{"formula": "a-Al₂O₃ with an OH site density of 7.2 sites/nm²", "case": "inhibitor layer of dichlorodimethylsilane (bound by SiMe2Cl2 + H* → SiC2H6Cl* + HCl), in-plane cell area 1.11 nm², areal density of 0.9 molecules/nm²", "xc": "r2SCAN+rVV10", "remark": "one patch of a glass that a learned potential made; the slab has a lower form", "average length of the Si–O bonds anchoring the molecules to the surface [Å]": 1.60, "mean charge of a molecule's largest adsorbed fragment from Bader analysis [e]": 0.83, "change in the surface-normal dipole moment per cell compared with the uninhibited surface, positive if its positive end is on the vacuum side [e Å]": -0.13}
{"formula": "a-HfO₂ with an OH site density of 6.7 sites/nm²", "case": "full inhibitor layer of bis(dimethylamino)dimethylsilane (bound by SiMe2(NMe2)2 + H* → SiC4H12N* + C2H7N), in-plane cell area 1.19 nm², areal density of 1.7 molecules/nm²", "xc": "r2SCAN+rVV10", "remark": "one patch of a glass that a learned potential made; sensitive to the site; the full layer is bonded otherwise than a lone molecule", "average length of the Si–O bonds anchoring the molecules to the surface [Å]": 1.63, "mean charge of a molecule's largest adsorbed fragment from Bader analysis [e]": 0.88, "change in the surface-normal dipole moment per cell compared with the uninhibited surface, positive if its positive end is on the vacuum side [e Å]": 0.23}
{"formula": "(101) face of α-cristobalite (SiO₂) bearing 4.9 single silanol groups per square nanometer", "case": "full inhibitor layer of (dimethylamino)trimethylsilane (bound by SiMe3(NMe2) + H* → SiC3H9* + C2H7N), in-plane cell area 1.63 nm², areal density of 2.5 molecules/nm²", "xc": "r2SCAN+rVV10", "average length of the Si–O bonds anchoring the molecules to the surface [Å]": 1.67, "mean charge of a molecule's largest adsorbed fragment from Bader analysis [e]": 0.87, "change in the surface-normal dipole moment per cell compared with the uninhibited surface, positive if its positive end is on the vacuum side [e Å]": 0.61}